Calculated properties

With HISS, we obtain for Se<sub>O</sub> in monoclinic HfO<sub>2</sub> [No. 14] (on O bonded to 3 Hf at 2.08 Å on average, magnetization 0 μB per cell at charge +6 and 1 μB per cell at charge +5, not the lowest-energy form at charge +5) (remark: it has rearranged away from the named sites; one charge is never the lowest (negative U); an unsure charge correction) a configuration coordinate displacement ΔQ for the +6/+5 transition of 4.12 amu^½ Å and a maximum atomic displacement between charge states +6 and +5 of 0.33 Å. Calculations on TiO<sub>2</sub>:Mg (rutile, 1 Mg_Ti + 1 V_O in 8 f.u.) (lowest-energy configuration found, (101) film coherently strained to RuO<sub>2</sub>, space group P1, ideal rutile axes) with PBEsol (remark: not checked against measurements; for one orientation of the dopants) yield a unit-cell dimension a of 4.619 Å, a cell length b of 4.467 Å, a length of lattice vector c of 2.992 Å, a formula-unit volume of 30.84 Å^3 and a maximum absolute deviation of the lattice angles α, β, γ from 90° of 1.7 degrees.